Simulation summary

We ran GGA-PBEsol on the (110) surface of Ti4RuAg (P4/mmm) (6.4 Å film) and found that its surface energy γ is 2.23 J/m^2.

We ran r²SCAN+rVV10+SOC on the V₂Mo₅(001) surface (C2/m, No. 12) (13.6 Å film) (remark: doubtful: it includes the strain energy of another functional's geometry) and found that its surface energy γ is 3.80 J/m^2.

When the (100) surface of LaCu2GaSn (P4/nmm) (6.6 Å film) is calculated with GGA-PBEsol (remark: doubtful: the cells may differ in a second way, such as a distortion that only some of them made, so their differences needn't come from the stated change), the surface energy γ is 1.35 J/m^2.

When the TaW₆(001) surface (I4/mmm, No. 139) (11.1 Å film) is calculated with r²SCAN+SOC, the surface energy γ is 4.57 J/m^2.

When the Ca₂AsH(001) surface (P4/nmm, No. 129) (8.1 Å film) is calculated with N12, the surface energy γ is 0.52 J/m^2.

We ran WC on the (010) surface of Y2Rh2Zn (C2/c) (8.0 Å film) (remark: doubtful: it includes the strain energy of another functional's geometry) and found that its surface energy γ is 1.72 J/m^2.

We ran DFT-LDA on the Hf₂ZrC₂N(11-20) surface (P3m1, No. 156) (9.8 Å film) (remark: doubtful: it includes the strain energy of another functional's geometry) and found that its surface energy γ is 3.85 J/m^2.

We ran PET-OMAD-S (machine-learned potential) on the Sc₃Ag₂Ga₄(001) surface (C2/m, No. 12) (14.5 Å film) and found that its surface energy γ is 1.16 J/m^2.

When the Ta₂W(0001) surface (P-3m1, No. 164) (8.5 Å film) is calculated with PET-OMat-S (machine-learned potential), the surface energy γ is 2.71 J/m^2.

We ran GGA-PBEsol on the (110) surface of Ti5Mo (P-1) (7.9 Å film) and found that its surface energy γ is 2.39 J/m^2.

When the V₅Ru₂Fe(100) surface (I4/mmm, No. 139) (8.3 Å film) is calculated with HSE (remark: doubtful: it includes the strain energy of another functional's geometry), the surface energy γ is 3.18 J/m^2.

We ran rigid-ion Morse (force field) on the CaSnO₃(10-11) surface (R-3, No. 148) (4.5 Å film) and found that its surface energy γ is 1.09 J/m^2.

We ran MACE-MPA-0 (machine-learned potential) on the UFeSi(010) surface (Pnma, No. 62) (5.8 Å film) and found that its surface energy γ is 1.78 J/m^2.

We ran HSE on the (001) surface of Pd2In (Pnma) (16.5 Å film) (remark: doubtful: it includes the strain energy of another functional's geometry) and found that its surface energy γ is 1.26 J/m^2.

We ran MACE-MPA-0 (machine-learned potential) on the Hf₄MoPd(110) surface (P4/mmm, No. 123) (4.7 Å film) and found that its surface energy γ is 1.65 J/m^2.

When the V₄NiGa(010) surface (Cmmm, No. 65) (12.4 Å film) is calculated with GGA-PBEsol, the surface energy γ is 3.54 J/m^2.